LiBeBO3 [C222] by DFT-HSE06 => calculated E_g (direct) 8.77 eV
VCrNi4Be2 [P4/mmm] by DFT-r2SCAN => net spin moment 0.2 Bohr magnetons per atom
KFe2F7 [I4/mmm] by r2SCAN+U => net spin moment 0.0 Bohr magnetons per atom
Cs2CdO2 [Pbcn] by DFT-HSE06 => calculated E_g (direct) 3.00 eV
CaVO3 [C2/c] by r2SCAN+U => calculated density 4.29 g/cm³; vs measured: CaVO3 (perovskite type, Pnma): density 4.291 g/cm³ (X-ray cell volume)
ZrBrCl [P-3m1] by r2SCAN+rVV10 => average volume per atom 23 Å3/atom
V6WRe [Pm-3] by DFT-r2SCAN => bulk modulus 232 GPa
ordered Zr0.25Ti0.75Ni3 [P-3m1] by DFT-r2SCAN => E_f -0.4 eV per atom
Pb2InSbO6 [R3] by an optimally tuned hybrid (PBE-based) => tuned SR EXX fraction 20.3 %, WF spread Ω for the orbital used to tune the hybrid 1.28 Å²
B2 YMg by DFT-PBE => modulus of rigidity 21 GPa, modulus of elasticity in tension 54 GPa; vs measured: shear modulus 26.8 GPa (Voigt average from measured stiffnesses)
CoNpTe [F-43m] by r2SCAN+rVV10 => average volume per atom 21 Å3/atom
NaScSi2O6 [C2/c] by DFT-r2SCAN => calculated density 3.21 g/cm³, ΔE vs. competing phases -41 meV per atom, atomisation energy per atom 6.31 eV per atom
Tl3Hg3ScO3 [C2/m] by r2SCAN+rVV10 => E_f -1.3 eV per atom
LuCo3Ni2 [P6/mmm] by DFT-r2SCAN => E_f -0.2 eV per atom
AgFeCrF7 [Cc], transition: Néel by r2SCAN+rVV10 fit to orders => θ_CW (fit to energies of magnetic configurations) -373 K
CeCoP [P63/mmc], no spin by DFT-r2SCAN => average volume per atom 17 Å3/atom
As4S5 [P21/m] by r2SCAN+D4 => calculated VBM–CBM gap 2.0 eV
Li6SiS4I2 [P21] by DFT-r2SCAN => average volume per atom 22 Å3/atom
ZrSn(BO3)2 [R-3] by the RPA on the volume (on PBEsol's orbitals) => volume in the random-phase approximation 12.12 Å3/atom
CuNbN2 [R-3m] by DFT-HSE06 => calculated E_g (direct) 1.47 eV
CuNiCo3O8 [Cm], element: Li by derived from the filling of voids (a learned potential's choice of filling) => specific capacity Q at full Li insertion 62 mAh/g
perovskite LiNiH3 by DFT-PBE => average volume per atom 7 Å3/atom
SnF2 (tin(II) fluoride) [P41] by HSE06+D3 => calculated VBM–CBM gap 4.6 eV
Ca3PtI4 [P-3m1] by DFT-HSE06 => calculated E_g (direct) 2.35 eV